Task: estimate the mBEEF result for Zr3P4 (I-43d).
Answer: electronic density of states near the Fermi level (within about 0.4 eV) 0.177 states/eV per atom

Task: estimate the DFT-HSE06 result for monoclinic Pb3Ga2La4Ge3 (#5).
Answer: electronic density of states near the Fermi level (within about 0.4 eV) 0.387 states/eV per atom